Simulation summary

| crystal | method | log10 of the internal quantum efficiency at 10 A/cm² [%] |
|---|---|---|
| Ca in 10 nm of Ga24In12N36 | drift-diffusion with HSE06 capture coefficients and radiative matrix elements | 1.92 |